Computed values

Compound, System, Method, Remark, Ta 4f7/2 XPS peak position on a Fermi-referenced binding-energy scale calibrated with one measured line [eV]
"bare cubic TaN(100), distorted", "surface Ta atom (bonded to 5 N, and to O of the adsorbate; 0.5 Å below the adsorbate-free surface's top heavy atom; one of 2 alike) beside reacted H2O2 (split into 2 × OH (on Ta)), coverage 0.65 per nm²", PBEsol ΔSCF on r2SCAN+rVV10 geometries, "its lab check passed, but had no case like this; the thin slab distorts; the surface is metastable, as it has a lower form; the slab is probably too thin, so it may be 0.4 eV off; its calibration, in a metal, may not carry over; other products may be lower", 23.96